intermetallic SrAgAu (P$\bar{6}$m2) was studied in r2SCAN, where its bulk resistivity times mean free path along the axis where the product is largest equals 26.7 ×10⁻¹⁶ Ω m².

Within r2SCAN, V2Pd8Ag (C2/m) is found to have a Drude plasma frequency of 3.33 eV, a root-mean-square Fermi velocity of 2.86 ×10⁵ m/s, a product of electrical resistivity ρ and carrier mean free path λ of 15.2 ×10⁻¹⁶ Ω m², a minimum plasma frequency of 3.13 eV, a plasma frequency along the direction where it is highest of 3.71 eV and an electrical resistivity times electron mean free path (ρ·λ) for transport along the best axis of 13.1 ×10⁻¹⁶ Ω m².

C$_{16}$H$_{16}$ClNO$_2$S (P$\bar{1}$) was studied in r2SCAN+rVV10, where its distance to the convex hull equals 225 meV atom⁻¹, its energy of cohesion equals 4.88 eV/atom and its density equals 1.48 g/cm^3.

Within r2SCAN, intermetallic La$_4$Mg$_5$ (I4/mmm) is found to have a bulk resistivity times mean free path along the axis where the product is largest of 43.8 ×10⁻¹⁶ Ω m².

Within r2SCAN, intermetallic Mg$_3$In$_2$Ga$_2$ (P$\bar{1}$) is found to have a bulk modulus B of 46 GPa.

TiAs2-type HfSb$_2$ was studied in r2SCAN, where its ΔH$_f$ equals -0.47 eV/atom.

La$_2$ScHfAs$_4$ (lanthanum scandium hafnium arsenide) (P2/m) was studied in r2SCAN, where its ε′(633 nm) equals 12 and its imaginary part of the dielectric function at 633 nm equals 11.

intermetallic VMnNi$_2$ (P4/mmm) was studied in r2SCAN, where its Drude plasma frequency equals 3.62 eV, its root-mean-square Fermi velocity equals 3.98 ×10⁵ m/s, its product of electrical resistivity ρ and carrier mean free path λ equals 16.3 ×10⁻¹⁶ Ω m², its minimum plasma frequency equals 3.56 eV, its plasma frequency along the direction where it is highest equals 3.75 eV and its electrical resistivity times electron mean free path (ρ·λ) for transport along the best axis equals 15.2 ×10⁻¹⁶ Ω m².

intermetallic ZrCoNiGa (F$\bar{4}$3m) was studied in r2SCAN + spin-orbit coupling, where its spin magnetisation equals 0.41 T.

Within r2SCAN, VW$_3$Cr$_2$B$_4$ (vanadium tungsten chromium boride) (Amm2) is found to have an average QTAIM atomic volume of V of 8.7 Å3, an average QTAIM atomic volume of W of 13.0 Å3, an average QTAIM atomic volume of Cr of 9.7 Å3 and an average QTAIM atomic volume of B of 8.9 Å3.

Within r2SCAN, Cs$_3$Ca$_2$PaO$_6$ (cesium calcium protactinium oxide) (C2/m) is found to have a ΔH$_f$ of -2.78 eV/atom.

Within r2SCAN, intermetallic SrPtCd (Pnma) is found to have an unscreened Drude plasma energy of 4.01 eV, a minimum Drude plasma frequency over polarization directions of 3.75 eV, a lowest bulk plasmon energy of 6.68 eV, a −ε$_1$/ε$_2$ at 633 nm of 0.18, a solar energy absorption of an opaque layer of 44 % and a visible light transmittance of a 10 nm film of 34 %.